First-principles data

Task: estimate the r2SCAN linear response result for Fe3CrO6 (space group R-3) (transition: Curie).
Answer: Weiss constant θ from linear-response J<sub>ij</sub> -955 K, energy width of the spin-wave dispersion from a linear-response (LR) calculation 154 meV and spin wave stiffness coefficient calculated by the linear-response method 1958 meV Å²